formula, symmetry, case, functional, remark, result
Pb2ZrTiO6, Pmm2, "N substituting for O (next to 2 Zr), 8.33% N", DFT-PBE, doubtful, unit-cell parameter c 4.363 Å; relative change in volume per atom -0.053 %
hexagonal Li₆CuAl, #187, "Ag(Li) center (site 1 of 2), with 16.7% silver", DFT-r2SCAN, -, unit-cell parameter c 4.546 Å; ⟨d⟩ from the doped site to its 12 NNs 2.791 Å
tetragonal CsAs₄F₁₃, #82, "O(F) center (site 2 of 4), site fraction 1/26", DFT-PBEsol, -, unit-cell parameter c 6.750 Å; mean separation between the doped site and its nearest neighbour (NN) 1.659 Å; relative change in volume per atom 5.617 %
orthorhombic ScPb₂NbO₆, #25, -, DFT-PBE, doubtful, unit-cell parameter c 4.485 Å